Computed values

Formula; Space group; Case; Method; Result
trigonal Cd3Be3SeTe5; #156; -; GGA-PBEsol; energy of formation -0.3 eV/atom
cubic FeMnRb2C6N6; #225; -; GGA-PBEsol; volume 15 Å³/atom
trigonal Al2NiCo2Ru; #156; under an applied pressure of 7.5 GPa; r²SCAN+SOC; net moment 0.4 μB/atom
monoclinic Ge5Se2I6; #12; -; HSE; computed band gap 1.6 eV